Simulation summary

Task: estimate the r²SCAN result for neutral Fe_Mg in tetragonal MgTi2FeIr2Ga2 (P-4m2) (supercell of 32 atoms).
Answer: average outward breathing displacement of the defect's nearest neighbours -0.045 Å and maximum displacement of a host atom from its unrelaxed position 0.096 Å

Q: What does r²SCAN give for neutral O_i in trigonal NaTlSbCl6 (P312) (27-atom supercell, referenced to the pure elements)?
A: The E_form is 0.02 eV.

Q: What does PET-OMat-S (machine-learned potential) give for the (010) surface of Y3Zn2Si4 (C2/m) (8.1 Å film)?
A: The E_surf is 1.15 J m-2.

Task: estimate the Stillinger-Weber (force field) result for monoclinic Cd3Zn2Te5 (Cm).
Answer: volume 31.6 Å^3/atom

Q: What does GGA-PBEsol give for tetragonal Hf2FeCu(110) (P4/mmm) (4.4 Å slab)?
A: The magnetic moment per atom is 0.00 Bohr magnetons per atom.

Task: estimate the HSE result for monoclinic Sc2Zr2O7(010) (C2/m) (4.4 Å slab).
Answer: E_surf 1.18 J m-2

Task: estimate the r²SCAN result for the (0001) facet of rhombohedral Mg3Bi2 (magnesium bismuthide) (R-3c) (8.6 Å slab).
Answer: theoretical lowest direct bandgap 1.144 eV

Q: What does r²SCAN+SOC give for vanadium substituting for Ta in hexagonal ditantalum nitride (P-31m) (1-in-18 replacement)?
A: The near-Fermi-level density of states (DOS, window half-width ≈ 0.4 eV) is 0.370 states/eV per atom.

Q: What does r²SCAN give for Nb_Ru in monoclinic LiAg3Ru2O6 (C2/m) (1-in-6 replacement)?
A: The spin polarisation near the Fermi level is -95.97 %.

Task: estimate the HISS result for neutral Sn_Co (9-fold site) in hexagonal HfCoSn (P-62c) (supercell of 36 atoms).
Answer: near-Fermi-level density of states (DOS, window half-width ≈ 0.4 eV) 0.316 states/eV per atom

Task: estimate the GGA-PBEsol result for monoclinic SrCu3Ge2(100) (C2/m) (14.2 Å slab).
Answer: near-Fermi-level density of states (DOS, window half-width ≈ 0.2 eV) 0.324 states/eV per atom

Task: estimate the OFR2 result for Mo substituting for Al in V3Al (Pm-3n) (25% Mo).
Answer: near-Fermi-level density of states (DOS, window half-width ≈ 0.4 eV) 1.175 states/eV per atom, net μ_spin per cell 0.013 μ_B and maximum atom-resolved spin moment 0.001 μ_B

Task: estimate the HSE result for monoclinic FrAg2CuS2 (C2/m).
Answer: volume 33.0 Å^3/atom

Task: estimate the HSE result for tetragonal Al2GeS (I-42d).
Answer: theoretical maximum gap around the Fermi energy 1.822 eV and theoretical HOMO-LUMO energy gap ΔEHL 1.822 eV

Task: estimate the GGA-PBEsol result for tetragonal RhCo2(001) (P4/nmm) (10.4 Å slab).
Answer: magnetic moment per atom 1.37 Bohr magnetons per atom

Task: estimate the DFT-LDA result for neutral Cu_i in orthorhombic P (phosphorus) (Amm2) (24-atom supercell, referenced to the pure elements) (remark: doubtful: it includes the strain energy of another functional's geometry).
Answer: E_form -0.06 eV

Q: What does HSE give for Cd_Al (next to 1 As and 3 P) in orthorhombic Al6P5As (C222) (1-in-24 replacement) (remark: doubtful: it includes the strain energy of another functional's geometry)?
A: The substitutional energy is 2.53 eV.

Task: estimate the HSE result for triclinic Sr6AlGa3As8 (P1).
Answer: mean interatomic distance between aluminum and its 4 nearest neighbouring atoms 2.492 Å

Task: estimate the rMS-RPBEl result for neutral O_i in orthorhombic SnZnSe2 (Pmmn) (32-atom supercell, referenced to the pure elements) (remark: doubtful: it includes the strain energy of another functional's geometry).
Answer: E_form -0.29 eV

Q: What does GGA-PBEsol give for neutral V_Ga (site 4 of 7) in rhombohedral Ga7P6Sb (R3m) (supercell of 42 atoms) (remark: doubtful)?
A: The net μ_spin per cell is 0.251 μ_B and the maximum atom-resolved spin moment is 0.049 μ_B.

Q: What does GGA-PBEsol give for neutral V_H in rhombohedral Ba4N2HBr (R-3m) (32-atom supercell, referenced to the pure elements)?
A: The E_form is 0.99 eV.

Q: What does HSE give for neutral N_C in rhombohedral Y8C3N (R-3m) (24-atom supercell, referenced to the pure elements) (remark: doubtful: it includes the strain energy of another functional's geometry)?
A: The E_form is -2.22 eV.

Q: What does PET-OMAD-S (machine-learned potential) give for monoclinic Sr6GeN2 (C2/m)?
A: The volume is 30.5 Å^3/atom.

Task: estimate the HISS result for monoclinic Bi3AsS3(010) (P21/m) (10.3 Å slab).
Answer: theoretical lowest direct bandgap 0.539 eV